DFT results

orthorhombic AgIn8Ga2 (Immm) was studied in r2SCAN, where its imaginary dielectric function ε2 (interband only) at 3 eV equals 5.0 and its imaginary dielectric function ε2 (interband only) at 5 eV equals 1.3.